r2SCAN+rVV10 on rescaled rev-vdW-DF2 geometries predicts that one phosphorus atom incorporated on the tantalum sublattice of TaSi2 at 0.8 Å below the silicon-terminated (10-12) face (optimized geometry has P off its nominal site) (remark: the same calculation in rev-vdW-DF2 missed its lab check on pure metals) has a substitution energy of P for Ta (P referenced to gas-phase PH3 minus 3/2 H2, Ta to solid Ta) of 1.76 eV.